DFT results

## isolated Cu adatom on Cu(100)
r2SCAN+rVV10 results
remark: this method missed its lab check on barriers
hopping diffusion barrier E_hop along the lowest-barrier direction: 0.624 eV
barrier for replacement of a surface-layer atom by the adatom (exchange process): 0.918 eV